{"compound": "Ga4P2SbAs", "space_group": "I-4, No. 82", "system": "neutral Ga(As) defect, relative to the pure elements, supercell of 40 atoms", "method": "r²SCAN+D4", "formation energy [eV]": 2.23}
{"compound": "CoNi2Al3", "space_group": "Cmmm", "system": "neutral Ni vacancy, 24-atom cell, from the pure elements", "method": "PET-OMat-S (machine-learned potential)", "formation energy [eV]": 1.01}